DFT results

Calculations on AlAuB4 (P6/mmm) (at 9 GPa) with WC+SOC yield a theoretical band-gap energy of 0.00 eV.